Computed values

Formula  Space group  Theory  ΔHf [eV per atom]
MgSnAs2  Ima2  MACE-MPA-0 (machine-learned potential)  0.12